Computed values

Ti2MoB6(11-21) [P6/mmm], sites: 1 | RPA, on RPBE's structures | chlorine adsorption energy in the random phase approximation -1.32 eV | E_ads^RPA(OH) -1.13 eV | adsorption energy difference (Cl minus OH) in the random phase approximation -0.19 eV
CuAl(001) [P2/m], sites: 1 | RPA, on RPBE's structures | chlorine adsorption energy in the random phase approximation -0.85 eV